Ba4SbBiO [I4mm] / DFT-PBEsol / volume: 36 Å³/atom
Sn2Mg2SbPAs2 [P1], 2 + 2 superlattice / SCAN (remark: doubtful: it includes the strain energy of another functional's geometry) / energy of formation: -0.3 eV/atom